Computed values

Compound  Symmetry  Method  Remark  Result
RbK2YF6  P21/c  r2SCAN shifted to the HSE06 gap  -  refractive index at long wavelengths 1.40; electronic permittivity 1.96; refractive index at 589 nm 1.41; birefringence at long wavelengths 0.006; birefringence at 589 nm 0.006; Abbe number 97
PtPd5Mn2  No. 55  r2SCAN+SOC  -  magnetic anisotropy constant 0.28 MJ/m³; magnetic anisotropy energy 0.10 meV per magnetic atom; magnetic anisotropy field 0.73 T; magnetic hardness parameter 0.62; bound on the energy product 183 kJ/m³; spin magnetisation 0.96 T
DyTb3Li4Te8  No. 166  r2SCAN+rVV10  4f levels left out  energy above hull 0.0 meV/atom; density 6.16 g/cm³; formation energy with spin-orbit coupling -1.515 eV/atom
C15H16N5O3  No. 2  r2SCAN+rVV10  -  electron density of states mass 14 m_e; effective density of conduction states at 300 K 1.3e+21 per cm³; distance to the next conduction band of its spin 0.74 eV; hole mass 49 m_e; hole density of states mass 13 m_e; effective density of valence states at 300 K 1.2e+21 per cm³